BaSi2O5(100) covered by NaI(100) by r²SCAN+rVV10 with HSE06 band edges → valence band lineup (film measured from the substrate) 2.60 eV, conduction band lineup (film measured from the substrate) 0.387 eV
cubic CdSe(110) covered by InNbO4(110) by r²SCAN+rVV10 with HSE06 band edges → valence band lineup (film measured from the substrate) -2.14 eV, conduction band lineup (film measured from the substrate) 1.34 eV
Sr4As2O(101) covered by TlAgTe(001) by r²SCAN+rVV10 with HSE06 band edges → valence band lineup (film measured from the substrate) -0.200 eV, conduction band lineup (film measured from the substrate) -1.07 eV
Al4CO4(110) covered by hexagonal GaN(10-10) by r²SCAN+rVV10 with HSE06 band edges → valence band lineup (film measured from the substrate) 0.0993 eV, conduction band lineup (film measured from the substrate) -1.91 eV